DFT results

DFT (r2SCAN) gives Li2In(HPO4)(PO4) [P21] a shear elastic modulus of 47 GPa and an E-modulus of 121 GPa.

DFT (r2SCAN) gives Ir2Zr2Ca [#139] a shear elastic modulus of 34 GPa and an E-modulus of 92 GPa.

DFT (r2SCAN) gives Ta3Ga2N [P4132] a shear elastic modulus of 113 GPa and an E-modulus of 291 GPa.

DFT (r2SCAN) gives Pd7Ga [Fm-3m] a shear elastic modulus of 45 GPa and an E-modulus of 126 GPa.

DFT (r2SCAN) gives γ2-Al8Cr5 a shear elastic modulus of 63 GPa and an E-modulus of 153 GPa.

DFT (r2SCAN) predicts that ordered Ge0.5Si0.5O2 [#82] has a shear elastic modulus of 25 GPa and an E-modulus of 58 GPa.

DFT (r2SCAN) predicts that Rb6O2Te [#225] has a shear elastic modulus of 10 GPa and an E-modulus of 24 GPa.

r2SCAN+rVV10 predicts that ClOF8P [#33] has a shear elastic modulus of 7 GPa and an E-modulus of 20 GPa.

Measurements on Mn2SiO4 (Pnma) find a shear modulus of 54.5 GPa (300 K, isotropic average). r2SCAN+U predicts that Mn2SiO4 [#62] has a shear elastic modulus of 53 GPa and an E-modulus of 140 GPa.

DFT (r2SCAN) gives cubic double perovskite WMgBa2O6 a shear elastic modulus of 82 GPa and an E-modulus of 205 GPa.

r2SCAN+rVV10 predicts that rock-salt ScS [Fm-3m] has a shear elastic modulus of 60.4 GPa and an E-modulus of 153 GPa.

DFT (r2SCAN) predicts that ErMg3Ni8 [R3m] has a shear elastic modulus of 64 GPa and an E-modulus of 167 GPa.